* clean Y2O3(111) (bixbyite, space group Ia-3), surface Y atom (bonded to 5 O, and to O of the adsorbate; 1.0 Å below the adsorbate-free surface's top heavy atom) beside reacted MoO2Cl2 (split into ClMoO2 (on O and Y) and Cl (on Y)), areal coverage of 0.52 per square nanometer: HSE06 ΔSCF on r2SCAN+rVV10 geometries (remark: its lab check passed, but had no case like this; other products may be lower; less sure for a transition metal in a compound) Y 3d5/2 binding energy shift relative to the substrate peak 0.49 eV